When NaPF6 (R-3) is calculated with r²SCAN0, the energy of formation is -3.07 eV/atom.
We ran r2SCAN on LaBr2F (P63/mmc) and found that its energy of formation is -3.05 eV/atom.
When Si2O7S (P41212) is calculated with HSE06, the energy of formation is -2.21 eV/atom.
We ran r²SCAN+rVV10 on Cs3GeF7 (Pm-3m) and found that its energy of formation is -3.01 eV/atom.
When GaLiSiS4 (I-4) is calculated with HSEsol, the energy of formation is -0.98 eV/atom.
We ran HSE06 on InKTe2 (I4/mcm) and found that its energy of formation is -0.84 eV/atom.
When SrV2F12 (P-4m2) is calculated with r²SCAN+rVV10, the energy of formation is -3.21 eV/atom.
When Th3SiC (Cmcm) is calculated with r2SCAN, the energy of formation is -0.49 eV/atom.
We ran PBE on WLa2O6 (Ccce) and found that its energy of formation is -3.02 eV/atom. As measured, WLa2O6 (phase not stated) has a formation enthalpy of -2807 kJ/mol.
We ran r2SCAN on Fe8Mn2C (Pmma) and found that its energy of formation is 0.04 eV/atom.
When PdCs2O2 (C2/m) (no spin) is calculated with r²SCAN+rVV10, the energy of formation is -1.09 eV/atom.
We ran r2SCAN on RhFeMgS4 (Imma) and found that its energy of formation is -0.82 eV/atom.
We ran r²SCAN+U on VAgF6 (P42/mcm) and found that its energy of formation is -2.45 eV/atom.
We ran r2SCAN on Co3Se2 (C2) and found that its energy of formation is 0.02 eV/atom.
We ran r2SCAN on Hg4OF6 (Fd-3m) and found that its energy of formation is -1.31 eV/atom.
We ran r²SCAN+rVV10 on Cu2GdBSe4 (P3121) and found that its energy of formation is -0.75 eV/atom.
When InCsP2 (P21) is calculated with r²SCAN+rVV10, the energy of formation is -0.51 eV/atom.
We ran PBEsol on PaCsF6 (R-3) and found that its energy of formation is -3.61 eV/atom.
When c-Na3PSe4 is calculated with r2SCAN, the energy of formation is -0.91 eV/atom.
We ran r²SCAN+U on monoclinic FePO4 and found that its energy of formation is -2.19 eV/atom. Experiment gives FePO4 (phase not stated) a formation enthalpy of -2.165 eV/atom (298 K).
We ran r²SCAN+U+rVV10 on CrAl2O4 (Imma) and found that its energy of formation is -2.83 eV/atom.
When TlCsF3 (Fm-3m) is calculated with r²SCAN+rVV10, the energy of formation is -2.48 eV/atom.
We ran PBE on Sr3AsBr3 (Pm-3m) and found that its energy of formation is -1.85 eV/atom.
When Au3CeLa2Te3 (P-62m) is calculated with PBE, the energy of formation is -1.10 eV/atom.